Computed values

## TaNb6In (Pm-3), Ge substituting for In, 1 in 4
HSE06 hybrid DFT results
density of states within about 0.4 eV of the Fermi level: 0.691 states/eV per atom

## MgLa2CBi (P4/mmm), point defect Sn_Mg, sublattice concentration 1/6
r2SCAN+SOC results
density of states within about 0.4 eV of the Fermi level: 0.406 states/eV per atom

## B2 ScZn
DFT-LDA results
density of states within about 0.4 eV of the Fermi level: 0.908 states/eV per atom

## RuPtAl2 (P4/mmm), point defect Au_Pt, sublattice concentration 1/8
HSE06 hybrid DFT results
density of states within about 0.4 eV of the Fermi level: 0.125 states/eV per atom

## NbS (P-3m1), point defect Pd_Nb, sublattice concentration 1/18
SCAN+rVV10 results
density of states within about 0.4 eV of the Fermi level: 0.536 states/eV per atom

## Sr4Sn2Bi5 (P2/m)
r2SCAN meta-GGA results
density of states within about 0.4 eV of the Fermi level: 0.435 states/eV per atom

## YPt3P (Pm), As substituting for P, 1 in 6
r2SCAN meta-GGA results
density of states within about 0.4 eV of the Fermi level: 0.461 states/eV per atom

## MoReS3Te (Pm), P substituting for S (site 1 of 3), 16.7% P
r2SCAN meta-GGA results
density of states within about 0.4 eV of the Fermi level: 0.424 states/eV per atom